Calculated properties

| formula | system | functional | remark | thermochemical reaction threshold ΔE(0 K) [eV] |
|---|---|---|---|---|
| gas-phase dissociative ionization e⁻ + AlMe2(tBu) → AlMe(tBu)⁺ + CH3 + 2 e⁻ | - | ωB97M-V//ωB97X-D3(BJ) | not checked against measurements | 9.48 |
| gas-phase dissociative electron attachment e⁻ + LiCp → Li⁻ + Cp | - | r2SCAN-D4//ωB97X-D3(BJ) | not checked against measurements | 3.02 |
| electron-induced loss of a singly charged chlorine cation from gas-phase GeHCl leaving neutral GeH and 2 free electrons | - | B2GP-PLYP-D3(BJ)//ωB97X-D3(BJ) | not checked against measurements | 16.88 |
| the gas-phase ion-pair formation e⁻ + Me2O → OCH3⁺ (rearranged) + CH3⁻ + e⁻ | parent molecule: dimethyl ether | CCSD(T)//ωB97X-D3(BJ) | not checked against measurements | 10.61 |
| electron-induced loss of a singly charged chlorine cation from gas-phase AlCl(NH2) leaving neutral Al(NH2) and 2 free electrons | - | CCSD(T)//ωB97X-D3(BJ) | not checked against measurements | 16.16 |
| gas-phase dissociative ionization e⁻ + BMeCl2 → BMeCl + Cl⁺ + 2 e⁻ | - | B2GP-PLYP-D3(BJ)//ωB97X-D3(BJ) | not checked against measurements | 18.02 |
| the gas-phase dissociative electron attachment e⁻ + Ta(SiCl3)Cl4 → TaCl4⁻ + SiCl3 | - | B2GP-PLYP-D3(BJ)//ωB97X-D3(BJ) | not checked against measurements; a ground state's spin is unsure | 0.46 |
| gas-phase ion-pair formation e⁻ + SiH(NHMe) → Si(NHMe)⁺ + H⁻ + e⁻ | - | ωB97M-V//ωB97X-D3(BJ) | not checked against measurements | 8.94 |
| gas-phase negative ion formation via e⁻ + AsOF → AsO + F⁻ | - | CCSD(T)//ωB97X-D3(BJ) | not checked against measurements | 1.50 |
| gas-phase ion-pair formation e⁻ + acnac → CH3NCCHC(O)CH3⁺ + CH3⁻ + e⁻ | parent molecule: the neutral radical of the 4-methylamino-3-penten-2-onato ligand | B2GP-PLYP-D3(BJ)//ωB97X-D3(BJ) | not checked against measurements | 9.52 |
| reaction CH3Cl(g) + e⁻ → CH2Cl⁺(g) + H⁻(g) + e⁻ | - | B2GP-PLYP-D3(BJ)//ωB97X-D3(BJ) | not checked against measurements | 12.33 |
| WCl2Br2⁺ formation from gas-phase WCl2Br3 (e⁻ + WCl2Br3 → WCl2Br2⁺ + Br + 2e⁻) | - | ωB97M-V//ωB97X-D3(BJ) | not checked against measurements | 9.97 |
| the gas-phase ion-pair formation e⁻ + TaCl5(C2H4) → TaCl5⁻ + C2H4⁺ + e⁻ | - | r2SCAN-D4//ωB97X-D3(BJ) | not checked against measurements | 8.09 |
| the gas-phase dissociative electron attachment e⁻ + C3H8 → C2H5 + CH3⁻ | parent molecule: propane | r2SCAN-D4//ωB97X-D3(BJ) | not checked against measurements | 3.50 |
| BO⁻ formation from gaseous BOI by electron-induced ion-pair dissociation with loss of I⁺ | - | PBE0-D3(BJ)//ωB97X-D3(BJ) | not checked against measurements | 11.61 |
| dissociative electron ionisation of isolated ScH2(NH2) to ScH(NH2)⁺ + H + 2e⁻ (cation rearranged) | - | B2GP-PLYP-D3(BJ)//ωB97X-D3(BJ) | not checked against measurements; a ground state's spin is unsure | 9.43 |